1. oxygen-vacancy–hydrogen complex near the interface of an amorphous La2O3 film on amorphous SiO2, depth in a-La2O3 = 3.1 Å, relative to interface 1: HISS (remark: one site in one model; a metastable level in HSE06; the passivant doesn't stay bonded at the defect; includes a wider rearrangement of the stack; its depth differs with its charge; the same calculation in HSE06 missed its lab check) transition level above valence band of amorphous La2O3 (+2/+1) 2.66 eV
2. a free-standing (111) film of 5 cation layers cut from non-polar orthorhombic (Pbcn) Hf0.5Zr0.5O2, indexed on a 4.9 × 5.7 × 5.2 Å cell, Hf and Zr in alternate planes, with 1 HF taken up on each face per 48 Å² cell: r2SCAN+rVV10 (remark: not checked against measurements; it may have no barrier to the lower form; sensitive to the arrangement of H; only metastable) effective coordination number in cation layer 1 (counted from the face with the higher vacuum level) 5.1, effective coordination number in cation layer 2 (counted from the face with the higher vacuum level) 5.8, effective coordination number in cation layer 3 (counted from the face with the higher vacuum level) 5.8, effective coordination number in cation layer 4 (counted from the face with the higher vacuum level) 5.8, effective coordination number in cation layer 5 (counted from the face with the higher vacuum level) 5.1
3. nitrogen ingress at the θ-CuAl2(001) surface with Al termination, most weakly bound atom of a 5.5 atoms/nm² N adlayer (4 per cell), the rest remaining adsorbed, from its most stable subsurface site within 2.15 Å of the surface to its most stable site at a depth of 2.15–5 Å: r2SCAN+rVV10 on rescaled rev-vdW-DF2 geometries (remark: not checked against measurements; a whole plane shifted sideways, so it may depend on the slab's size) overall barrier (without zero-point energy) 0.96 eV
4. (111) surface of TiN with a full NH overlayer where the next nitrogen layer would lie, surface N atom (bonded to H and 3 Ti, and to Hf of the adsorbate; donating an H bond to F; level with the adsorbate-free surface's top heavy atom; one of 3 alike) beside intact adsorbed HfF4, adsorbed at an areal density of 1.08/nm²: PBEsol ΔSCF on r2SCAN+rVV10 geometries (remark: its lab check passed, but had no case like this; an idealized termination) core-level N 1s binding energy (from the Fermi level, calibrated to one measured line) 396.87 eV, core-level N 1s binding-energy shift (relative to the substrate's own line) -0.56 eV
5. amorphous multicomponent oxide with In, Ga and Zn cations in a mole ratio of 3:2:1, O atom (bonded to 2 In and 1 Zn; 3.23 Å from the defect) at an O vacancy holding one H (charge -1; as H on metal; the missing O was bonded to 1 In, 1 Ga and 1 Zn; nearest metals In at 1.7 Å, Ga at 1.8 Å, Ga at 2.7 Å, Ga at 3.1 Å and In at 3.7 Å): LAK on r2SCAN geometries (remark: such values missed their lab check; a learned potential made the glass; metals trap two of the electrons, and in HSE06 such forms are almost never as stable as charge +1; includes a lasting rearrangement of the glass) quadrupole coupling C_Q of ¹⁷O 4.73 MHz
6. TaSi2 [P6222], P trapped at a vacancy of Si: PBEsol on rescaled r2SCAN geometries (remark: not checked against measurements) log10 of the vacancies per host atom needed to trap half of the P (100 °C) -85.0, log10 of the vacancies per host atom needed to trap half of the P (400 °C) -47.5, log10 of the vacancies per host atom needed to trap half of the P (800 °C) -30.1
7. reaction HCOOH* → HCOO* + H* on Ir(211) precovered with 1.6 hfac per nm², 1.82 nm² cell, hfac: hexafluoroacetylacetonate: optB88-vdW//rev-vdW-DF2 (remark: the same calculation in rev-vdW-DF2 missed its lab check on clean surfaces' barriers) activation barrier from the adsorbed reactant 0.39 eV, reverse activation barrier from the separately adsorbed products 1.21 eV
8. Si(111):H with a single H on every topmost Si atom, O atom (in C3H7O; bonded to C, and to Si of the surface) of reacted acetone (turned into C3H7O (with H from the slab, on Si)), adsorbed at an areal density of 0.87/nm²: r2SCAN ΔSCF on r2SCAN+rVV10 geometries (remark: other products may be lower) core-level O 1s binding energy (from the vacuum level of the adsorbate-free surface, calibrated to one measured line) 536.10 eV
9. amorphous Ga-Zn oxide (Ga:Zn = 2:1), O atom (bonded to 3 Ga; 2.85 Å from the defect) at interstitial H (charge +1; as a hydroxyl; nearest metals Zn at 2.4 Å, Ga at 2.5 Å, Ga at 2.8 Å, Ga at 2.8 Å and Ga at 2.9 Å): LAK on r2SCAN geometries (remark: such values missed their lab check; a learned potential made the glass; includes a lasting rearrangement of the glass) quadrupole coupling C_Q of ¹⁷O 5.16 MHz
10. wurtzite AlN with As on 2.08% of the anion sites, stress-free, Al48N47As cell, uniform polarization reversal through the layered hexagonal structure: r2SCAN+rVV10 mean travel of the anions relative to the cations 1.184 Å, effective charge of an anion over its travel -2.96 e
11. first TS of aqueous Si–N scission in the silicon nitride cluster model Si(NHSiH3)2(NH2)–NH2 by HF with added HCl, 3 further explicit waters, etchant at 1 mol/L, its parts already together, associative path; at this point: Si-F forms: B3LYP-D4/C-PCM Si-N distance (bond to the leaving group) 1.820 Å, magnitude of the imaginary frequency 83 cm-1, Si-F distance (forming bond) 2.536 Å, angle between the forming bond and the bond to the leaving group 71 degrees
12. (101) surface of α-cristobalite SiO2 with a single-silanol density of 4.9 nm⁻², C atom (in C6H18N3Si; bonded to 3 H and N; one of 6 alike) of the adsorbed product of the step O-H* + SiH(NMe2)3 → O-Si(NMe2)3* + H2, adsorbed at an areal density of 0.61/nm²: HSE06 ΔSCF on r2SCAN+rVV10 geometries (remark: not checked against measurements; the product may have lower forms) core-level C 1s binding-energy shift (relative to C bonded to 3 H and N in gaseous SiH(NMe2)3) 0.06 eV
13. 7 at.% F-doped silica glass (SiOF) modeled as Si36F8O68, reaction Si-O + H2S → Si-SH + H-O of one molecule with one Si-O bond, at one Si–O bond (1.62 Å) chosen for its low-lying transition state, where the attacked Si has 1 F and 3 O neighbors and the leaving O has 2 Si neighbors and a bond angle of 122°: r2SCAN+rVV10 (remark: barely checked against measurements; the glass is a bond-switching model; probably about 0.2 eV too low, to judge by coupled cluster on molecules) transition-state energy (relative to the free gas and the empty glass) 1.33 eV, activation barrier (from the molecule's lowest state beside the bond) 1.37 eV
14. reaction WH2Cp2(g) + 10 HCOOH(g) → W(s) + 20 CO(g) + 16 H2(g): rev-vdW-DF2 (remark: this method missed its lab check, putting depositions too far uphill) electronic reaction energy 23.18 eV, reaction free energy with each gas at 1 bar (200 °C) 2.52 eV, reaction free energy with each gas at 1 bar (300 °C) -0.95 eV, reaction free energy with each gas at 1 bar (400 °C) -4.45 eV
15. SiC [F-43m], Sc on Si's site at the Si core of the 30° Shockley partial, Burgers vector 1/6⟨112⟩, line along ⟨110⟩, glide plane (111), core structure: glide set, with its core atoms paired along the line, one defect per 12.3 Å of line: r²SCAN (remark: this method missed its lab check in Si) binding energy to the dislocation (positive if they attract, Fermi level 0.49 eV above the valence band) 2.29 eV, binding energy to the dislocation (positive if they attract, Fermi level 1.72 eV above the valence band) 1.15 eV
16. amorphous HfO2 surface carrying 6.7 × 10¹⁴ OH/cm², band of the bend of OH bonded to two Hf (the highest in wavenumber of 6 such; one mode per cell), simulation cell of 1.2 nm²: rev-vdW-DF2 (remark: not checked against measurements; one small patch, and a learned potential made the glass) infrared intensity (per cell, field normal to the surface) 3.2 km/mol
17. amorphous multicomponent oxide with In, Ga and Zn cations in a mole ratio of 5:1:6, O atom (bonded to 1 In and 3 Zn at 1.92 to 2.27 Å), quenched sample no. 6, free of defects: HSE06 on r2SCAN geometries (remark: such values missed their lab check; a learned potential made the glass; the sign means little, as η is near 1) quadrupole coupling C_Q of ¹⁷O 1.17 MHz
18. the reaction AlH(CH2CHCH2)* → Al(CH2CHCH2)* + H* on Al-terminated NiAl(100): r2SCAN+rVV10//rev-vdW-DF2 (remark: this method puts whole depositions too far uphill) reaction energy (each species adsorbed separately) -0.19 eV
19. the reaction Co(tmeda)Cl* → CoCl* + tmeda* on Co/Si-terminated CoSi(100), tmeda: tetramethylethylenediamine: harmonic transition-state theory on rev-vdW-DF2 (remark: this method missed its lab check on barriers) log10 of the forward rate constant in s⁻¹ (200 °C) 7.2, log10 of the forward rate constant in s⁻¹ (300 °C) 8.4, log10 of the forward rate constant in s⁻¹ (400 °C) 9.2, log10 of the backward rate constant in s⁻¹ (300 °C, per site at unit coverages) 8.5
20. diffusion of the pair of substitutional As and a vacancy on Si sites along the (103)[010] symmetric tilt grain boundary in C11b MoSi2: r²SCAN (remark: not checked against measurements) migration barrier (along [010]) 1.75 eV, migration barrier (along [-301]) 2.38 eV, migration barrier in the easiest direction minus the bulk's 0.84 eV, migration barrier in the easiest direction minus the bulk's, plus the segregation energy -0.58 eV
21. 2H-tungsten diselenide, V_Se, spin magnetic moments of 0 and 1 μB in charge states 0 and -1, respectively: HSE06 (remark: such energies were too low in their lab check) vertical emission energy if radiative (electron capture at charge 0) 0.19 eV, vertical photoionization energy (electron release from charge -1) 0.42 eV, vertical emission energy if radiative (hole capture at charge -1) 1.02 eV, vertical photoionization energy (hole release from charge 0) 1.25 eV
22. gaseous BCl2(OiPr), name: dichloro(isopropoxy)borane: binary-encounter-Bethe (BEB) theory on Hartree-Fock orbitals with an ωB97M-V threshold (remark: this method missed its lab check) peak total electron-impact ionization cross section 16.3 Å²
23. reaction Rh(hfac)(CO)2* → Rh(CO)2* + hfac* on Rh(111) precovered with 11.4 Al per nm², 1.57 nm² cell, hfac: hexafluoroacetylacetonate: harmonic transition-state theory on RPBE//rev-vdW-DF2 (remark: the layer has a lower arrangement that the search missed; the surface itself rearranges; the search may have missed a lower arrangement of the layer; may be too fast, as any rise to the separated fragments isn't counted) log10 of the reaction probability per collision from the gas (300 °C) 0.0
24. aluminum nitride, Be_Al–Ga_Al, charge -1, atom: N with 1 Be at 1.82 Å, 2 Al at 1.86 Å and 1 Ga at 1.93 Å, 1.8 Å from the defect: r2SCAN ΔSCF (remark: such values missed their lab check) core-level N 1s binding-energy shift (relative to the perfect crystal) -0.87 eV, initial-state part of the N 1s shift (relative to the perfect crystal) -0.66 eV, final-state (screening) part of the N 1s shift (relative to the perfect crystal) -0.21 eV
25. amorphous multicomponent oxide with In, Ga and Zn cations in a mole ratio of 3:1:1, In atom (bonded to 5 O; 3.53 Å from the defect) at an O vacancy (charge +2; the missing O was bonded to 3 In and 1 Zn; nearest metals In at 2.5 Å, In at 2.6 Å, Zn at 2.7 Å, In at 2.9 Å and In at 3.4 Å): r²SCAN (remark: not checked against measurements; a learned potential made the glass; without the cell's charged background, about 0.2 eV higher per unit of positive charge; with the core hole its sign may differ) initial-state In 1s binding-energy shift (relative to its element's mean in the defect-free film) 0.29 eV, initial-state In 1s binding-energy shift (relative to the same atom without the defect) 0.35 eV
26. bare TaC(100), recoil ejection of Ta from the surface, kick along the outward normal to the Ta atom, which has 5 Ta-C bonds to the surface and lies 0.18 Å below the highest atom, 0.79 nm² cell at 0 K: r2SCAN molecular dynamics (remark: not checked against measurements) outward kinetic energy left to the Ta once it has escaped (estimated after a recoil of 14.68 eV) 0.40 eV, outward kinetic energy left to the Ta once it has escaped (estimated after a recoil of 15.69 eV) 1.25 eV, outward kinetic energy left to the Ta once it has escaped (estimated after a recoil of 18.32 eV) 3.66 eV
27. monoclinic P21/c HfO2 co-doped with Y (3.12%) and P (3.12%) on the cation sublattice, zero stress, one Hf30YPO64 special quasirandom structure (SQS): r²SCAN (remark: not checked against measurements) calculated band gap (counting any defect levels) 4.70 eV
28. corundum (aluminum oxide), W_i, spin magnetic moments of 1 and 2 μB in charge states +3 and +2, respectively, metastable in charge state +3: HSE06 (remark: one charge is never the lowest (negative U); the same atoms are lower as another defect; such values missed their lab check) emission width at 0 K (electron capture at charge +3) 0.76 eV, emission width at 0 K (hole capture at charge +2) 0.74 eV
29. CH3CH(CH2)CH3 overlayer on the Al/Cu-terminated η2-CuAl(001) surface, indexed with b < c < a, A = 1.23 nm²: optB88-vdW//rev-vdW-DF2 (remark: not checked against measurements) mean formation energy per adsorbate (5.7 per nm², against CH4(g) and H2(g)) 2.25 eV
30. a single Ru adatom at a B step (with a triangular microfacet) of Os(0001): RPBE (remark: the same calculation in r2SCAN+rVV10 missed its lab check on metal adatoms; functionals disagree on its spin) adsorption energy at the step's foot, from the free atom (negative if bound) -5.461 eV
31. Pca21 HfO2 with Se replacing 3.12% of the anions, polarization flipped uniformly in a stress-free Hf32O62Se2 cell, Pbcm route with oxygen moving to the other side of the cation planes: LDA (remark: not checked against measurements) switching barrier 107.0 meV per formula unit, energy of the reversed state relative to the start, with the dopants left in place 0.2 meV per formula unit, spontaneous polarization (half the charge switched along c) 58.3 μC/cm²
32. CH2C(a) → CHC(a) + H(a) on RuAl(110)-Al/Ru: rev-vdW-DF2 (remark: this method missed its lab check) activation barrier from the adsorbed reactant 0.77 eV